PBE+D3(BJ) predicts that a 2D sheet of NiGa2S4 in P-3m1 (number of layers: 2) (remark: not the ground state) has a net magnetic moment μ of 0.29 Bohr magnetons per atom. WC gives the (0001) surface of corundum-type V2O3 in R-3c (7.2 Å film) a net magnetic moment μ of 0.67 Bohr magnetons per atom. LDA (VWN) gives a (001) film of NiFe (about 8 Å thick ({311} on the underlying cubic axes)) a net magnetic moment μ of 1.68 Bohr magnetons per atom. LDA predicts that a (110)-oriented slab of MgO (~8 Å thick, outermost Mg replaced by Ni) has a net magnetic moment μ of 0.12 Bohr magnetons per atom. LDA gives the (110) surface of RuNiCu3 in I4mm (7.1 Å film) a net magnetic moment μ of 0.19 Bohr magnetons per atom. PW91 predicts that FeCoB in Fmmm has a net magnetic moment μ of 0.90 Bohr magnetons per atom. r²SCAN predicts that ZrCrCN in P3m1 has a net magnetic moment μ of 0.55 Bohr magnetons per atom. PBE+U predicts that a 2D sheet of CdMnCl4 has a net magnetic moment μ of 0.83 Bohr magnetons per atom.